Calculated properties

compound & space group & case & method & remark & result \\
\hline
C$_{14}$H$_6$Cl$_2$F$_4$N$_6$ & P2$_1$/c & - & r2SCAN+rVV10 & - & 2p-projected electron count per C site in the occupied bands 2.5; C 2p-band center vs. VBM (occupied states) -5.72 eV; 1s-projected electron count per H site in the occupied bands 0.6; H 1s-band center vs. VBM (occupied states) -7.17 eV; 2p-projected electron count per N site in the occupied bands 3.4; N 2p-band center vs. VBM (occupied states) -4.81 eV \\
sodium lithium zinc fluoride Na$_3$Li$_3$ZnF$_8$ & R-3m & - & r2SCAN + spin-orbit coupling & - & magnitude of the valence-band spin splitting 0.00 meV; coefficient α of the SOC-induced valence-band spin splitting 0.00 eV Å; conduction-band spin splitting 0.00 meV; linear spin-splitting coefficient of the conduction band 0.00 eV Å \\
UOsGa5 & P4/mmm & - & r²SCAN & - & total magnetic moment per atom 0.00 μB per atom \\
Dion–Jacobson perovskite RbSr$_2$Nb$_3$O$_{10}$ & - & - & r²SCAN & - & abs(C$_Q$) for Sr 13.3 MHz; highest-frequency Sr NQR line 2.22 MHz \\
Hf3Zr3CoGa2 & P-62m & - & r²SCAN & - & abs(C$_Q$) for Zr 34.5 MHz; highest-frequency Zr NQR line 10.1 MHz; Co-site V$_{zz}$ 9.48 ×10²¹ V/m²; EFG asymmetry parameter η at the Co site 0.00; abs(C$_Q$) for Co 96.3 MHz; highest-frequency Co NQR line 20.6 MHz \\
intermetallic La$_4$CoNi$_2$ & C2/m & - & r²SCAN & - & formation enthalpy -0.10 eV atom⁻¹ \\
silver vanadium selenide Ag$_2$VSe$_4$ & P-42m & - & r2SCAN+rVV10 & - & total magnetic moment per atom 0.00 μB per atom \\
intermetallic CaNiAl$_5$ & P4/mmm & - & r²SCAN & - & Fermi-level density of states 0.27 per eV per atom \\
AgMn$_3$(BO$_3$)$_4$ & R32 & - & r2SCAN+U & - & average Bader charge of Ag 0.83 e; average Bader charge of Mn 2.02 e; average Bader charge of B 2.42 e; average Bader charge of O -1.38 e \\
Sr2MnAlTe5 & Cmc21 & - & r2SCAN+rVV10 & - & spontaneous magnetization 0.16 T; spin polarization P at the Fermi energy 94 % \\
intermetallic Zr$_5$Al$_2$Sn & I4/mcm & - & r²SCAN & - & K$_0$ 105 GPa \\
CsErNb6Br18 (cesium erbium niobium bromide) & P-31c, no. 163 & - & r2SCAN+rVV10 shifted to the HSE06 gap & - & refractive index extrapolated to infinite wavelength 2.63; high-frequency dielectric constant ε$_∞$ 6.89; n at 589 nm 2.23; birefringence Δn at long wavelengths 0.057; optical birefringence at 589 nm 0.023; direct optical absorption onset E$_{onset}$ at 1 μm⁻¹ 1.37 eV \\
potassium thallium beryllium chloride KTlBeCl$_4$ & P2$_1$/m & - & r2SCAN shifted to the HSE06 gap + spin-orbit coupling & - & refractive index extrapolated to infinite wavelength 1.80; high-frequency dielectric constant ε$_∞$ 3.24; n at 589 nm 1.84; birefringence Δn at long wavelengths 0.025; optical birefringence at 589 nm 0.028; Abbe number (ν$_d$) 31 \\
Li$_2$Mn$_2$As$_2$H & I4/mmm & - & r²SCAN & - & average QTAIM atomic volume of Li 3.8 Å³; average QTAIM atomic volume of Mn 11.6 Å³; average QTAIM atomic volume of As 32.4 Å³; average QTAIM atomic volume of H 6.2 Å³ \\
francium potassium tin oxide FrKSnO$_3$ & C2/c & 119Sn Mössbauer parameters & r²SCAN & - & isomeric shift of Sn referred to CaSnO$_3$ or SnO$_2$ 0.48 mm/s; quadrupole splitting (QS) at the Sn site -0.85 mm/s; Sn-site V$_{zz}$ 9.12 ×10²¹ V/m²; EFG asymmetry parameter η at the Sn site 0.89 \\
C$_{13}$H$_9$BrN$_4$ & Cc & - & HSE & - & calculated minimum direct band gap 3.76 eV; calculated band gap with SOC 3.75 eV \\
intermetallic Y$_4$RhAg & F-43m & - & r²SCAN & metallic, and in good metals electrons carry most of the heat & bulk/shear modulus ratio 2.50; longitudinal elastic wave velocity (v$_l$) 3.93 km s⁻¹; transverse wave speed c$_T$ 2.01 km s⁻¹; v$_m$ 2.25 km s⁻¹; Debye temperature θ$_D$ 227 K; κ$_{min}$ 0.51 W/m-K \\
LaNiGeSi & Cmcm & - & r²SCAN & - & absorption cross section per unit volume of a small sphere in water from 400 to 700 nm 15 μm²/μm³; absorption cross section per unit volume of a small sphere in water from 700 to 1350 nm 6.6 μm²/μm³ \\
calcium tin telluride Ca$_5$Sn$_2$Te$_2$ & Cmce & - & r2SCAN+rVV10 & - & Sn-site V$_{zz}$ 22.7 ×10²¹ V/m²; EFG asymmetry parameter η at the Sn site 0.07; Te-site V$_{zz}$ -3.73 ×10²¹ V/m²; EFG asymmetry parameter η at the Te site 0.01 \\
niobium nickel selenide Nb$_2$NiSe$_4$ & C2/m & - & r²SCAN & - & Fermi-level density of states 0.47 per eV per atom \\
cesium indium oxide Cs$_3$InO$_3$ & C2/m & - & r2SCAN+rVV10 & - & 2p-projected electron count per O site in the occupied bands 5.2; O 2p-band center vs. VBM (occupied states) -0.81 eV \\
intermetallic Ca$_3$PtIn$_5$ & P-62m & - & r²SCAN & - & rigidity modulus 29.9 GPa; Young modulus 75.1 GPa; Poisson coefficient 0.26; calculated density 6.52 g/cc; B 51.4 GPa; universal anisotropy 1.9 \\
Ca$_3$Pt$_6$SiB$_2$ & R-3m & - & r²SCAN & - & average Bader charge of Ca 1.40 e; average Bader charge of Pt -0.84 e; average Bader charge of Si 0.18 e; average Bader charge of B 0.31 e \\
intermetallic HfFeNi$_4$ & F-43m & - & r²SCAN & - & atomic volume 12.4 A^3/atom \\